When Cu5AgZnO8 (Immm, No. 71) is calculated with MACE-MPA-0 (machine-learned potential) (remark: doubtful: the cell and its end members may not have kept one structure), the enthalpy of mixing ΔH_mix from the Fm-3m end members Cu6ZnO8 and Ag6ZnO8 is -1.516 meV atom⁻¹.